Simulation summary

[DFT-r2SCAN] Al2TiHf3C2 (P3m1, no. 156), +1.5% isotropic strain within the (10-10) plane: density of electronic states g(E) within roughly 0.2 eV on either side of the Fermi level = 0.303 states/eV per atom, strain-induced change in total energy = 7.229 meV atom⁻¹, mean in-plane stress (negative in compression) = 4.706 GPa
[DFT-PBE] LiW (Pmma, no. 51): density of electronic states g(E) within roughly 0.2 eV on either side of the Fermi level = 0.769 states/eV per atom, mean carrier speed at the Fermi energy = 4.115 10⁵ m/s
[DFT (LDA)] hcp Ge (P63/mmc): density of electronic states g(E) within roughly 0.2 eV on either side of the Fermi level = 0.419 states/eV per atom
[DFT (LDA)] rutile WO2 (P42/mnm): density of electronic states g(E) within roughly 0.2 eV on either side of the Fermi level = 0.309 states/eV per atom